Calculations on Cd5STeSe3 (space group Cm) with PET-MAD-S 1.6 (machine-learned potential) (remark: doubtful: the cell and its end members may not have kept one structure) yield an energy of mixing from Cd5STe4 and Cd5SSe4 in the C2/m structure of 8.314 meV/atom.